DFT results

Task: estimate the r²SCAN result for the (0001) surface plane of ThCaB₄C₂ [R3̄m, No. 166].
Answer: surface energy 1.26 J/m2

Q: What does r²SCAN give for GdNaGe₃₈Se₈S₃₂ [P1̄, No. 2] (remark: the magnetic order is undecided)?
A: The largest atomic moment is 6.96 μB, the magnetisation is 0.05 T and the lead of parallel spins over the best other order is 0.0 meV per magnetic atom.

Task: estimate the r²SCAN result for TiSi₅N₈ [P6̄, No. 174].
Answer: net moment 0.00 μB/atom

Q: What does r²SCAN give for TaCuF₆ [R3̄, No. 148]?
A: The volume is 14.0 Å³/atom.